First-principles data

Crystal  Symmetry  System  experiment  Theory  Remark  Result
high quartz (SiO$_2$)  -  under biaxial strain of +2% in the (0001) plane  unstrained SiO2 (phase not stated): band gap 9.0 eV (indirect)  GW (G0W0 from PBE)  -  theoretical bandgap energy 8.51 eV
Y2Co11Ni6  R-3m  -  -  PBE  -  net magnetization 1.01 μ_B/atom
Ge$_2$Si  I4/mmm  -  -  PET-OMAD-S (machine-learned potential)  -  ΔE (vs. Cmcm phase) 324.3 meV per atom
GaAgSSe  -  atomically thin sheet  -  PET-OMat-S (machine-learned potential)  without LO-TO splitting  highest-frequency Γ mode without LO–TO splitting 301 1/cm
ReSnS$_4$  P$\bar{6}$m2  under uniaxial strain of -1.5% in the [1$\bar{1}$00] direction  -  optB88-vdW  -  electronic DOS in a window of about ±0.2 eV centered on the Fermi energy 0.367 states/eV per atom
ScInZn$_2$O$_5$  P6$_3$/mmc  -  -  PBEsol  -  ρ 5.466 g/cc; average nearest-neighbor distance ⟨d$_{NN}$⟩ 1.999 angstrom; unit-cell parameter a 3.375 angstrom; unit cell dimension c 22.82 angstrom; average Sc-site bond length (5 nearest neighbors) 2.017 angstrom
RuCa$_2$O$_4$  Cmce  -  -  LDA  -  net magnetization 0.14 μ_B/atom
Ta$_3$Ti$_3$C$_4$Si$_2$  P3m1  -  -  r²SCAN  -  mean atomic volume 12.4 Å³ per atom